β-Si3N4 in P6_3/m, no. 176, defect pair of Mg replacing Si and a missing N atom (MgSi–VN), 3-fold Si-coordinated N site, mean distance 1.73 Å, total magnetic moment 1 μB for q = 0 and 0 μB for q = -1 by HSE06 (remark: one charge is never the lowest (negative U); such values missed their lab check) → effective phonon energy (charge 0, along the 0/-1 configuration coordinate) 33 meV, relaxation energy (charge -1, from the geometry of charge 0) 1.59 eV, Huang Rhys factor (charge -1, from the geometry of charge 0) 34, effective phonon energy (charge -1, along the 0/-1 configuration coordinate) 43 meV, emission width at 0 K (electron capture at charge 0) 0.65 eV
α-cristobalite SiO2(101) with 4.9 single silanols per nm², reaction O-Mg(C5H5)* + H2O → O-Mg(OH)* + CpH (co-reactant's ligand exchange; following O-H* + MgCp2 → O-Mg(C5H5)* + CpH; the grafted Mg is bonded to one O and one OH of the surface), 1.63 nm² cell by transition-state theory on HSE06-D3(BJ)//r2SCAN+rVV10 (remark: r2SCAN+rVV10 missed its lab check on barriers; the products lie above the transition state) → log10 of the rate constant of crossing the barrier in s⁻¹ (from the adsorbed state, 400 °C) 8.4